[rev-vdW-DF2] reaction SiIN(CH3)2* → N(CH3)2* + SiI* on Mo/Si-terminated tetragonal MoSi2(110): transition-state N–Si bond length for the bond being broken = 2.79 Å, absolute value of the transition-state imaginary frequency, frozen slab = 141 1/cm, q_Bader(ads) at the TS = -0.90 e, zero-point energy correction to the forward activation energy = -0.07 eV
[r2SCAN on r2SCAN+rVV10 geometries] a-GeSe, reaction Ge-Se + CH3OH → Ge-OCH3 + H-Se of one molecule with one Ge-Se bond, at one 2.42 Å bond picked as typical, with the attacked Ge bonded to 3 Se and 1 Ge, and the leaving Se to 2 Ge at an angle of 93° to the bond (remark: barely checked against measurements; a learned potential made the glass; probably about 0.2 eV too low, to judge by coupled cluster on molecules; leaves out any barrier to the bond's final parting; a higher saddle may lie on the way): transition-state energy relative to the gas-phase molecule and pristine glass = 3.03 eV, E_TS − E(lowest state of the molecule beside the bond) = 1.59 eV
[r2SCAN+rVV10] freestanding anatase (I41/amd) TiO2 (101) slab with 6 cation layers, 2×1 cell, bare, doped with 1 La for Ti and 1 interstitial H per 39 Å² cell, dopants in the outermost cation layer (remark: this method missed its lab check): relative energy of La at this site vs. the film center (negative if more stable here) = -1.555 eV per La
[r2SCAN+rVV10] antipolar orthorhombic (Pbca) HfO2 with Ba on 6.25% of the cation sites and compensating vacancies on 3.12% of the O sites, clamped to the polar phase's (001) plane at +2% biaxial strain, in its own lowest orientation, one quasi-random Hf30Ba2O62 cell: CN_eff(Ba) = 7.1, d_mean(Ba), bond length = 2.643 Å, CN_eff(Hf) = 6.5, d_mean(Hf), bond length = 2.134 Å, CN_eff(O) = 3.2, d_mean(O), bond length = 2.134 Å